With ωB97M(2)//PBE0-D3(BJ), we obtain for the gas-phase reaction Bi(OMe)3 + H2O → Bi(OH)(OMe)2 + MeOH (remark: not checked against measurements) a ΔH(298 K) of reaction of 3.5 kJ/mol.
Calculations on the gas-phase insertion HfI4 + SiH2 → Hf(SiH2I)I3 with CCSD(T)//ωB97X-D3(BJ) (remark: the same calculation in ωB97M-V missed its lab check on transition metals' reaction enthalpies; the bond is only partly broken in the product) yield a molar reaction enthalpy ΔrH at T = 298 K of -142.5 kJ/mol.